DFT results

According to DD-PBE0 + transition-state theory with r2SCAN prefactors, missing oxygen atom in amorphous Ga-Zn oxide with an Ga-to-Zn atomic ratio of 1:5 (150-atom sample no. 2) (remark: a learned potential made the glass; not checked against measurements) has a log10 D (cm²/s) at 100 °C, q = +2 of -25.0, a log10 D (cm²/s) at 200 °C, q = +2 of -19.9, a log10 D (cm²/s) at 300 °C, q = +2 of -16.6 and a log10 D (cm²/s) at 400 °C, q = +2 of -14.3.
At the HSE06 (relaxed in HSE06) + transition-state theory with r2SCAN prefactors level, an O vacancy in amorphous InGaZnO4 (cooled at 3 K/ps) (168-atom sample no. 4) (remark: a learned potential made the glass; not checked against measurements) shows a log10 D (cm²/s) at 100 °C, q = +2 of -29.4, a log10 D (cm²/s) at 200 °C, q = +2 of -23.1, a log10 D (cm²/s) at 300 °C, q = +2 of -19.0 and a log10 D (cm²/s) at 400 °C, q = +2 of -16.2.
At the HISS + transition-state theory with r2SCAN prefactors level, missing oxygen atom in amorphous In-Ga oxide with an In-to-Ga atomic ratio of 3:1 (180-atom sample no. 6) (remark: a learned potential made the glass; not checked against measurements; corrected for the glass's own relaxation) shows a log10 D (cm²/s) at 100 °C, q = +2 of -18.9, a log10 D (cm²/s) at 200 °C, q = +2 of -15.1, a log10 D (cm²/s) at 300 °C, q = +2 of -12.7 and a log10 D (cm²/s) at 400 °C, q = +2 of -11.0.
According to HISS + transition-state theory with r2SCAN prefactors, interstitial H in amorphous Ga-Zn oxide (Ga:Zn = 1:2) (156-atom sample no. 5) (remark: a learned potential made the glass; the activation energy is too high, to judge by measurements) has a log10 D (cm²/s) at 100 °C, q = +1 of -21.2, a log10 D (cm²/s) at 200 °C, q = +1 of -17.1, a log10 D (cm²/s) at 300 °C, q = +1 of -14.4 and a log10 D (cm²/s) at 400 °C, q = +1 of -12.5.
At the HSE06 + transition-state theory with r2SCAN prefactors level, an O vacancy in amorphous Ga-Zn oxide (Ga:Zn = 1:1) (162-atom sample no. 6) (remark: a learned potential made the glass; not checked against measurements) shows a log10 D (cm²/s) at 100 °C, q = +2 of -23.8, a log10 D (cm²/s) at 200 °C, q = +2 of -19.2, a log10 D (cm²/s) at 300 °C, q = +2 of -16.3 and a log10 D (cm²/s) at 400 °C, q = +2 of -14.3.
According to HISS + transition-state theory with r2SCAN prefactors, H interstitial in amorphous In-Ga-Zn-O (In:Ga:Zn = 2:1:1) (mean over samples) (remark: a learned potential made the glass; the activation energy is too high, to judge by measurements) has a log10 defect diffusivity (cm²/s), 100 °C, E_F at conduction band minimum, trapping at q = -1 of -19.8, a log10 defect diffusivity (cm²/s), 200 °C, E_F at conduction band minimum, trapping at q = -1 of -15.9, a log10 defect diffusivity (cm²/s), 300 °C, E_F at conduction band minimum, trapping at q = -1 of -13.4 and a log10 defect diffusivity (cm²/s), 400 °C, E_F at conduction band minimum, trapping at q = -1 of -11.6.
According to HSE06 (relaxed in HSE06) + transition-state theory with r2SCAN prefactors, an O vacancy in amorphous In-Zn oxide (In:Zn = 1:5) (150-atom sample no. 6) (remark: a learned potential made the glass; not checked against measurements) has a log10 D (cm²/s) at 100 °C, q = +2 of -16.4, a log10 D (cm²/s) at 200 °C, q = +2 of -13.3, a log10 D (cm²/s) at 300 °C, q = +2 of -11.3 and a log10 D (cm²/s) at 400 °C, q = +2 of -10.0.
According to HISS + transition-state theory with r2SCAN prefactors, amorphous indium zinc oxide (In:Zn = 1:3 in atomic ratio) with interstitial hydrogen (mean over samples) (remark: a learned potential made the glass; the activation energy is too high, to judge by measurements) has a log10 D (cm²/s) at 100 °C, q = +1 of -19.3, a log10 D (cm²/s) at 200 °C, q = +1 of -15.4, a log10 D (cm²/s) at 300 °C, q = +1 of -12.9 and a log10 D (cm²/s) at 400 °C, q = +1 of -11.2.